DFT results

NbSiBr8 in C2/m, no spin / r²SCAN+D4 / volume: 31.6 Å³ per atom
InAgI4 in R3 / PBE / volume: 56.4 Å³ per atom
CoTiO5H3 in P1 / r²SCAN+rVV10 / volume: 8.5 Å³ per atom
PbTlF3 in P4/nmm / r²SCAN+rVV10 / volume: 18.9 Å³ per atom
AlLiRb2F6 in R-3m / r²SCAN0 / volume: 13.2 Å³ per atom
CeV4B4 in Immm / r²SCAN / volume: 11.1 Å³ per atom
IrSnO4 in I41md / r²SCAN / volume: 11.4 Å³ per atom
KCrCl3 in Ibam / r²SCAN+U / volume: 24.6 Å³ per atom